{"formula": "cyclo-C(CHCH)CCCHCHCH adsorbed on Mo(321)", "xc": "RPBE//rev-vdW-DF2", "remark": "the same calculation in rev-vdW-DF2 missed its lab check", "reaction energy of formation from gaseous CH₄ and gaseous H₂ [eV]": 8.88}
{"formula": "O interstitial in 1:3:6 (In:Ga:Zn) amorphous In-Ga-Zn oxide", "case": "average over sites, Fermi energy at the conduction band bottom, with respect to ½O₂", "xc": "DD-PBE0", "remark": "a learned potential made the glass; not checked against measurements, and a related check on crystals missed", "formation energy of the defect in the 0 charge state [eV]": 0.94, "formation energy of the defect in the -2 charge state [eV]": -2.32}